W2NiO6 (P4_2/mnm) / r²SCAN+U / crystal density: 8.72 g/cm^3 / decomposition energy (negative if stable): 8 meV per atom